tetragonal ThOS(001) on tetragonal PrOI(001) was studied in r²SCAN+rVV10 with HSE06 band edges (remark: 4f levels left out), where its valence offset (film less substrate) equals 0.67 eV and its conduction offset (film less substrate) equals -1.80 eV.
a RuAl(110) coating on β-silicon nitride-type Si3N4(10−10) was studied in r²SCAN+rVV10 (remark: this method failed its lab check), where its work of separation equals 2.77 J/m², its work of adhesion (at most twice the metal's surface energy) equals 2.77 J/m² and its contact angle equals 89 degrees.
crystalline Cr in contact with HfO2 was studied in r²SCAN (remark: a learned potential made the glass), where its work function of the parted electrode equals 4.811 eV and its unrelaxed work of separation equals 3.022 J/m².
Within r²SCAN+rVV10, the NbSe2/1L-GeS junction is found to have a unrelaxed work of separation of 0.327 J/m², a spacing of 3.17 Å, a work function of the contact of 5.748 eV and a change of vacuum level on adding the sheet of -0.420 eV.
the LaAlO3/NaTaO3 heterojunction, strained to LaAlO3 (001) was studied in a dielectric-dependent hybrid + SOC (remark: this method failed a lab check: barrier for electrons), where its electron barrier from the first layer into the second equals -1.487 eV.
the LaAl0.75Sc0.25O3/PbZr0.25Ge0.75O3 heterojunction, strained to LaAl0.75Sc0.25O3 (001) was studied in a dielectric-dependent hybrid + SOC (remark: this method failed a lab check: barrier for electrons), where its electron barrier from the first layer into the second equals -1.683 eV.
Within r²SCAN with HSE06's opening, amorphous SiO2/largely crystalline HfO2 with an oxide layer of 50% Nb and 50% Sc (remark: a learned potential made the glass) is found to have a calculated slab gap of 4.394 eV.
P63/mmc Zr(0001) on P3121 GaPO4(0001) was studied in r²SCAN+rVV10, where its shortest distance across equals 2.22 Å.
tetragonal Rb2CaH4(001) on cubic InSb(110) was studied in r²SCAN+rVV10 with HSE06 band edges, where its valence offset (film less substrate) equals -0.66 eV and its conduction offset (film less substrate) equals 3.68 eV.
a hexagonal V2AlC(0001)/tetragonal FeGa3(111) stack was studied in r²SCAN+rVV10 with HSE06 band edges (remark: this method failed a lab check: a barrier's change between two metals on one substrate), where its electron barrier equals 0.25 eV and its hole barrier equals 0.67 eV.
cubic BaTe(100) grown on cubic ScPdSb(110) was studied in r²SCAN+rVV10, where its work of separation equals 0.75 J/m², its shortest distance across equals 2.89 Å and its interface dipole equals -1.29 eV.
Within r²SCAN with HSE06 band edges, the NiGe–CdS(0001) interface (remark: this method failed a lab check: a barrier's change between two contacts on one III–V crystal; this method failed a lab check: a barrier's change between two nitrides or other such compounds on Si or Ge) is found to have an electron barrier of 0.28 eV and a hole barrier of 1.89 eV.
Within r²SCAN+rVV10, rock-salt ErAs(100) grown on cubic PbS(100) (remark: this method failed a lab check: work of separation) is found to have a work of separation of 1.42 J/m².
Within r²SCAN+rVV10, rhombohedral CaCN2(01-12) grown on fluorite CaF2(110) is found to have a work of separation of 1.17 J/m², a shortest distance across of 2.46 Å and an interface dipole of 1.24 eV.
Pmmn Ag3Sn(001) on Fm-3m RbCl(100) was studied in r²SCAN+rVV10, where its shortest distance across equals 2.96 Å and its interface dipole equals 1.18 eV.
Within HSE, Sn substituting for Si at the PtSi(110)/Si(111) interface (2D concentration of 1.3×10¹⁴ atoms per cm²) (remark: an idealized interface; the same calculation in r2SCAN failed its lab check) is found to have an energy relative to the main interface site (in place of Si, in the interior of Si) of 0.95 eV, an energy relative to the main interface site (in place of Si, in the third atomic layer of Si) of 0.77 eV, an energy relative to the main interface site (in place of Si, in the first atomic layer of PtSi) of 0.00 eV and an energy relative to the main interface site (in place of Si, in the interior of PtSi) of 1.15 eV.